First-principles data

When a free-standing (011) film of 8 cation layers cut from polar orthorhombic (Pca21) ZrO2 (polar axis c, with 3 H2O taken up on each face per 38 Å² cell) is calculated with one-shot HSE06 on r2SCAN+rVV10 orbitals and geometries (remark: the same calculation in r2SCAN+rVV10 missed its lab check; includes the effect of the field from its faces' net charge; the bare film is only metastable), the E_ads per H₂O on the clean slab (negative if exothermic) is -1.189 eV.
We ran r2SCAN+rVV10 on a vacuum-separated HfO₂ (010) slab containing 6 cation planes and constructed from the non-centrosymmetric orthorhombic structure (space group Pca2_1) (polar along c, each face carrying 1 NH in place of 1 O per 26 Å²) (remark: not checked against measurements; the bare film is only metastable) and found that its reaction energy relative to the bare film per O replaced by NH, with NH₃ consumed and H₂O released (negative if favorable) is 1.136 eV.
When a free-standing (001) film of 6 cation layers cut from polar orthorhombic (Pca21) Hf0.5Zr0.5O2 (polar axis c, Hf and Zr in alternate planes, 1×2 cell, with 1 × (OH⁻ added on the positive face and H⁺ added on the negative face) per 53 Å² cell) is calculated with r2SCAN on r2SCAN+rVV10 geometries (remark: not checked against measurements; includes the effect of the field from its faces' net charge; rough, as the bare film leaves this phase), the total-energy change per pair of compensating surface charges, relative to the bare film, with H₂O consumed (negative if favored) is 0.285 eV.